Calculated properties

BiSb<sub>3</sub>Te<sub>6</sub> (No. 8), Va<sub>Sb</sub><sup>×</sup> (site 2 of 3), vs. pure elements, 30 atoms/cell by DFT-r2SCAN (remark: doubtful: it includes the strain energy of another functional's geometry) -> defect formation enthalpy ΔH<sub>f</sub> 1.39 eV
NiCo<sub>2</sub>Si<sub>6</sub> (No. 164), Va<sub>Si</sub><sup>×</sup> (next to 4 Co), vs. pure elements, 36 atoms/cell by DFT (LDA) -> defect formation enthalpy ΔH<sub>f</sub> 2.82 eV
hexagonal close-packed Y, C<sub>i</sub><sup>×</sup>, vs. pure elements, 36 atoms/cell by DFT (LDA) (remark: doubtful: it includes the strain energy of another functional's geometry) -> defect formation enthalpy ΔH<sub>f</sub> -0.46 eV
O3-ScNaO<sub>2</sub>, Va<sub>Sc</sub><sup>×</sup>, vs. pure elements, 28 atoms/cell by DFT-PBE (remark: doubtful: it includes the strain energy of another functional's geometry) -> defect formation enthalpy ΔH<sub>f</sub> 12.76 eV